DFT results

W2MoTe2SSe3, sheet, -0.75% biaxial strain in its plane
functional: PBE
directionally averaged hole effective mass (harmonic mean): 0.542 m_0
elastic strain energy: 1.631 meV/atom
average in-plane stress (tensile positive): -1.006 N/m

Sn2GeSiO8 (Pmmm), +2% biaxial strain in the (100) plane, other dimensions held
functional: PBE
directionally averaged hole effective mass (harmonic mean): 1.711 m_0
elastic strain energy: 9.062 meV/atom
average in-plane stress (tensile positive): 6.742 GPa

PZT 50/50 (#25)
functional: r²SCAN
remark: doubtful: the cell's symmetry or starting geometry may have kept it from a lower structure
directionally averaged hole effective mass (harmonic mean): 0.544 m_0

gallium vanadium nitride (Ga3V3N8) (#6)
functional: PBEsol
directionally averaged hole effective mass (harmonic mean): 1.444 m_0

Al6Sb5As (#6), +1.5% [100] uniaxial strain
functional: r²SCAN
directionally averaged hole effective mass (harmonic mean): 0.205 m_0

ordered Mo0.75W0.25S2 (#25)
functional: PBE+D3(BJ)
directionally averaged hole effective mass (harmonic mean): 0.693 m_0

lead bismuth titanium oxide (PbBi2TiO6) (#146), (0001) plane strained biaxially by +2%, remaining dimensions unchanged
functional: PBEsol
remark: doubtful
directionally averaged hole effective mass (harmonic mean): 1.000 m_0

Li6NbAsO8 (#3)
functional: vdW-DF-C09
remark: doubtful
directionally averaged hole effective mass (harmonic mean): 1.811 m_0

zinc bismuth tin oxide (ZnBi2SnO6) (#8)
functional: PBEsol
directionally averaged hole effective mass (harmonic mean): 1.152 m_0

Al2SeS (P-6m2), on the lattice of Ga2SeS
functional: PBE+D3(BJ)
directionally averaged hole effective mass (harmonic mean): 0.450 m_0

ordered AlSb0.25As0.75 (#215), -1.5% [001] uniaxial strain
functional: SCAN
directionally averaged hole effective mass (harmonic mean): 0.214 m_0

barium strontium zirconium oxide (BaSrZr2O6) (#225), at p = 8 GPa
functional: vdW-DF
directionally averaged hole effective mass (harmonic mean): 1.212 m_0

rock-salt CsCl (Fm-3m)
functional: LDA
directionally averaged hole effective mass (harmonic mean): 1.484 m_0

PZO (#221), using the PbTiO3 cell parameters
functional: PBEsol
directionally averaged hole effective mass (harmonic mean): 0.380 m_0

P2MoO8 (#58)
functional: PBE
remark: doubtful
directionally averaged hole effective mass (harmonic mean): 1.800 m_0

vacancy-ordered double perovskite cesium tin(IV) chloride
functional: PBEsol
remark: doubtful
directionally averaged hole effective mass (harmonic mean): 1.672 m_0

K2Li8TaNbO10 (#1), +0.8% equibiaxial strain in (010)
functional: optB88-vdW
directionally averaged hole effective mass (harmonic mean): 2.274 m_0

ordered AlAs0.5Sb0.5 (#25)
functional: LDA
directionally averaged hole effective mass (harmonic mean): 0.188 m_0

tin lead zirconium oxide (SnPbZr2O6) (#25)
functional: PBEsol
directionally averaged hole effective mass (harmonic mean): 0.523 m_0

tetragonal potassium hexachlorostannate, -3% [001] uniaxial strain
functional: r²SCAN
remark: doubtful
directionally averaged hole effective mass (harmonic mean): 1.470 m_0

ordered Sn0.1Si0.4Ge0.5 (#119)
functional: r²SCAN
directionally averaged hole effective mass (harmonic mean): 0.140 m_0

zinc silicon nitride (#166), [0001]–[11-20] shear strain: +3.6%
functional: GLLB-SC
directionally averaged hole effective mass (harmonic mean): 0.661 m_0

HgCdSnSe2S2 (C2)
functional: GLLB-SC
directionally averaged hole effective mass (harmonic mean): 0.372 m_0

indium gallium nitride (InGa5N6) (#8), uniaxially strained by +3% along [001], zero transverse strain
functional: PBEsol
directionally averaged hole effective mass (harmonic mean): 0.359 m_0
elastic strain energy: 11.02 meV/atom
uniaxial tensile stress (negative in compression): 9.838 GPa